Simulation summary

## D03 Ta3W [Fm-3m]
r2SCAN results
plasma frequency: 8.36 eV
rms Fermi velocity: 6.93 ×10⁵ m/s
resistivity times mean free path: 5.09 ×10⁻¹⁶ Ω m²

## Tl4NpS4 (thallium neptunium sulfide) [No. 12]
r2SCAN+rVV10 results
electrons per atom (filled shells, S 3p): 4.5
band centre from the valence band top (filled shells, S 3p): -2.38 eV